First-principles data

formula, space group, theory, formation energy from the elements [eV atom⁻¹]
Cu11K4Se13, I-42m, r2SCAN+rVV10, -0.42